Simulation summary

SrCaLa<sub>2</sub>Cu (#123) was studied in GGA-PBEsol, where its near-Fermi-level density of states (DOS, window half-width ≈ 0.2 eV) equals 1.658 states/eV per atom, its Voigt–Reuss–Hill shear modulus equals 11.17 GPa, its VRH-averaged elastic modulus E equals 29.67 GPa, its elastic tensor component C<sub>11</sub> equals 47.50 GPa, its elastic tensor component C<sub>12</sub> equals 29.54 GPa and its elastic tensor component C<sub>13</sub> equals 14.42 GPa.